DFT results

Task: estimate the HSE06-D3(BJ)//r²SCAN+rVV10 result for the etch step (*N)SiF3 + HF(g) → *NH + SiF4(g) (HF breaking the last Si-N back bond, with a neighbouring group of the surface as the proton's relay; once the site has reacted with 2 HF) on amorphous Si3N4 with 4.3 NH2 and 4.3 NH per nm² (at the Si that starts bonded to F at 1.58, F at 1.58, F at 1.58 and N at 1.67 Å, whose 1.67 Å bond breaks, 1.16 nm² cell) (remark: not checked against measurements; one patch of a glass that a learned potential made; one site of one small amorphous model; the surface is metastable, as it has a lower form).
Answer: E_ads = E(surface + reactant) − E(surface) − E(reactant) -0.74 eV and reaction energy ΔE at the most favourable site found (isolated reactants to isolated products) 0.03 eV

Q: What does HSE06-D3(BJ)//r²SCAN+rVV10 with a ωB97M-V cluster correction give for the reaction SnH4(g) → SnH3* + H* (dissociative adsorption) at the two atoms of the upper terrace's last dimer (bare Si and bare Si) on otherwise H-passivated Si(001)-2×1 surface with rebonded SB steps (periodic surface cell, 4.73 nm²) (remark: not checked against measurements)?
A: The adsorption energy before reaction, E(adsorbed) − E(separated) is -0.45 eV and the reaction energy ΔE, separated reactants → product is -2.69 eV.

Task: estimate the HSE06-D3(BJ)//r²SCAN+rVV10 result for the reaction O-WF5* + H2 → O-WHF4* + HF (co-reactant's ligand exchange; following O-H* + WF6 → O-WF5* + HF; the grafted W is bonded to one O of the surface) on low-cristobalite SiO2(101) with 4.9 single silanol groups per square nanometre (periodic surface cell, 1.63 nm²) (remark: not checked against measurements).
Answer: adsorption energy before reaction, E(adsorbed) − E(separated) -0.09 eV, overall reaction energy, from separated reactants to separated products 1.41 eV, reaction energy ΔE, separated reactants → adsorbed products (before desorption) 0.91 eV and ΔE_des of the gaseous product 0.50 eV

Q: What does r²SCAN+rVV10 give for the reaction H2(g) + C2H5* → H* + C2H6(g) (exchange with a surface group; the molecule's H atom bonds to the surface group's C atom, and the rest of the molecule stays on the surface) at a surface In atom on H-passivated InN(0001), except at the reaction site (θ_H = 0.75 ML, neighbouring In site occupied by H, cell area 1.30 nm²) (remark: not checked against measurements)?
A: The adsorption energy before reaction, E(adsorbed) − E(separated) is -0.18 eV, the overall reaction energy, from separated reactants to separated products is -0.16 eV, the reaction energy ΔE, separated reactants → adsorbed products (before desorption) is -0.61 eV and the ΔE_des of the gaseous product is 0.45 eV.

Q: What does r²SCAN+rVV10 give for the etch step (*Ge)(*GeF)2GeF + MeOH(g) → (*Ge)(*GeF)2Ge(OCH3) + HF(g) (MeOH replacing F) on Ge(110) whose top-layer Ge atoms each carry one F (1.36 nm^2 surface supercell) (remark: not checked against measurements)?
A: The E_ads of the reactant prior to reaction (more negative = stronger binding) is -0.77 eV, the net reaction energy including product desorption, relative to the separated reactants is -0.05 eV, the reaction energy before product desorption, relative to the separated reactants is -0.49 eV and the energy change on desorption of the gaseous product is 0.44 eV.

Task: estimate the r²SCAN+rVV10 result for the etch step *Al + *OH + HCl(g) → *Al-Cl + H2O(g) (HCl turning OH into H2O; once the site has reacted with 1 HCl) on adsorbate-free α-Al2O3(1-102) (supercell cross-section 1.22 nm²) (remark: not checked against measurements).
Answer: E_ads = E(surface + reactant) − E(surface) − E(reactant) -0.62 eV, energy of the separated products relative to the separated reactants 0.99 eV and energy of the adsorbed products relative to the separated reactants -0.39 eV

Q: What does r²SCAN+rVV10 give for the reaction GeH3(g) + H* → GeH4(g) (abstraction by a radical) at a surface Ge atom next to Si on H-covered Si(001)-2×1 (2.36 nm² cell) (remark: not checked against measurements)?
A: The E(pre-reaction complex) − E(surface) − E(gas-phase reactant) is -0.21 eV, the energy of the separated products relative to the separated reactants is -0.53 eV, the ΔE (separated reactants → adsorbed products, before desorption) is -0.69 eV and the energy required to desorb the gaseous product is 0.15 eV.